First-principles data

[r2SCAN meta-GGA] LiLa2SbO6 in P21/c, (10-2) surface: γ_surf = 1.1 J m⁻²
[r2SCAN meta-GGA] Mn₁₀RhPd₃₃I₂ in Amm2, no. 38, (001) face: γ_surf = 0.1 J m⁻²
[r2SCAN meta-GGA] La₂TiVO₆ in P2₁/c, no. 14, (100) face: γ_surf = 1.4 J m⁻²
[DFT (PBEsol)] Nb₂S₃ in P3̄1m, no. 162, (0001) face: γ_surf = 0.1 J m⁻²
[r2SCAN meta-GGA] Ca₆La₆NiGe₁₁ in P2₁/m, no. 11, (001) face: γ_surf = 0.6 J m⁻²
[r2SCAN meta-GGA] TiTa₄Re₄Os in R3̄m, no. 166, (0001) face: γ_surf = 3.6 J m⁻²
[r2SCAN meta-GGA] Mg4W13Ru12 in I-43m, (110) surface: γ_surf = 2.7 J m⁻²
[r2SCAN meta-GGA] Ti₄WC₅ in I4/m, no. 87, (310) face: γ_surf = 1.6 J m⁻²
[r2SCAN meta-GGA] GaTa₃Se₆ in P6₃22, no. 182, (0001) face: γ_surf = 0.1 J m⁻²
[r2SCAN meta-GGA] Mg₅TeSe₃S in P2₁, no. 4, (304̄) face: γ_surf = 0.5 J m⁻²
[r2SCAN meta-GGA] PtGa₃ in Cmcm, no. 63, (150) face: γ_surf = 0.8 J m⁻²
[r2SCAN+rVV10] BiSI in P3̄m1, no. 164, (0001) face: γ_surf = 0.1 J m⁻²
[r2SCAN meta-GGA] IrAl₂ in Fm3̄m, no. 225, (111) face: γ_surf = 1.4 J m⁻²
[r2SCAN+U] BaMn3(P2O7)2 in P21/c, (101) surface: γ_surf = 0.8 J m⁻²
[r2SCAN meta-GGA] Ba₂₄IrO(BO₂)(BO₃)₇P₇ in Cm, no. 8, (001) face (remark: may be polar): γ_surf = 0.6 J m⁻²
[r2SCAN meta-GGA] LaWB₄ in Pbam, no. 55, (100) face: γ_surf = 2.2 J m⁻²